Calculated properties

r2SCAN+rVV10 and r2SCAN predicts that AgMgGaTe3 (space group Cm) has a largest longitudinal e of 0.11 C/m², a largest longitudinal d of 2.9 pC/N, a largest shear d of 7.0 pC/N, a size of hydrostatic d of 0.4 pC/N, a largest longitudinal g of 31.9 mV m/N and a largest thickness coupling k2 of 0.2 %.
r2SCAN and HSE06 predicts that ZnMnCr₄S₈ (space group F4̄3m) has a largest longitudinal e of 0.08 C/m², a largest longitudinal d of 0.8 pC/N, a largest shear d of 1.4 pC/N, a size of hydrostatic d of 0.0 pC/N, a largest longitudinal g of 8.8 mV m/N and a largest thickness coupling k2 of 0.0 %.
r2SCAN and PBEsol+U gives Cr₄SiSe₈ (space group F4̄3m) a largest longitudinal e of 0.14 C/m², a largest longitudinal d of 2.2 pC/N, a largest shear d of 3.8 pC/N, a size of hydrostatic d of 0.0 pC/N, a largest longitudinal g of 16.0 mV m/N and a largest thickness coupling k2 of 0.2 %.
DFT (r2SCAN) gives Cu₃VTe₂S₂ (space group Cmm2) a largest longitudinal e of 0.21 C/m², a largest longitudinal d of 4.4 pC/N, a largest shear d of 9.2 pC/N, a size of hydrostatic d of 1.9 pC/N, a largest longitudinal g of 55.7 mV m/N and a largest thickness coupling k2 of 0.8 %.
DFT (r2SCAN) gives Sn₂P₂S₆ (space group Pc) a largest longitudinal e of 1.35 C/m², a largest longitudinal d of 80.8 pC/N, a largest shear d of 94.5 pC/N, a size of hydrostatic d of 81.9 pC/N, a largest longitudinal g of 403 mV m/N and a largest thickness coupling k2 of 37.6 %.
DFT (r2SCAN) gives BiIrSe (space group P213) a largest longitudinal e of 0.11 C/m², a largest longitudinal d of 0.8 pC/N, a largest shear d of 1.4 pC/N, a size of hydrostatic d of 0.0 pC/N, a largest longitudinal g of 3.4 mV m/N and a largest thickness coupling k2 of 0.0 %.
r2SCAN and HSE06 predicts that MnCr2Se2S2 (space group F-43m) has a largest longitudinal e of 0.02 C/m², a largest longitudinal d of 0.3 pC/N, a largest shear d of 0.4 pC/N, a size of hydrostatic d of 0.0 pC/N, a largest longitudinal g of 2.7 mV m/N and a largest thickness coupling k2 of 0.0 %.
DFT (r2SCAN) predicts that Sr₃AlSbO₇ (space group I4mm) has a largest longitudinal e of 1.90 C/m², a largest longitudinal d of 19.9 pC/N, a largest shear d of 17.8 pC/N, a size of hydrostatic d of 11.1 pC/N, a largest longitudinal g of 123 mV m/N and a largest thickness coupling k2 of 18.1 %.
DFT (r2SCAN) gives ordered CuBSe₁.₅S₀.₅ (space group C2) a largest longitudinal e of 0.16 C/m², a largest longitudinal d of 1.0 pC/N, a largest shear d of 3.2 pC/N, a size of hydrostatic d of 0.4 pC/N, a largest longitudinal g of 11.6 mV m/N and a largest thickness coupling k2 of 0.1 %.
r2SCAN+rVV10 and r2SCAN gives BaCaMgSb₂ (space group Cmc2₁) a largest longitudinal e of 0.28 C/m², a largest longitudinal d of 6.9 pC/N, a largest shear d of 12.8 pC/N, a size of hydrostatic d of 0.3 pC/N, a largest longitudinal g of 44.6 mV m/N and a largest thickness coupling k2 of 0.9 %.
DFT (r2SCAN) gives Cu₂C₅NH₄SBr (space group Pc) a largest longitudinal e of 0.12 C/m², a largest longitudinal d of 3.8 pC/N, a largest shear d of 7.6 pC/N, a size of hydrostatic d of 0.6 pC/N, a largest longitudinal g of 80.2 mV m/N and a largest thickness coupling k2 of 0.6 %.
DFT (r2SCAN) predicts that BaZn₂(BO₃)₂ (space group P2₁2₁2₁) has a largest longitudinal e of 0.12 C/m², a largest longitudinal d of 1.7 pC/N, a largest shear d of 10.5 pC/N, a size of hydrostatic d of 0.0 pC/N, a largest longitudinal g of 16.9 mV m/N and a largest thickness coupling k2 of 0.1 %.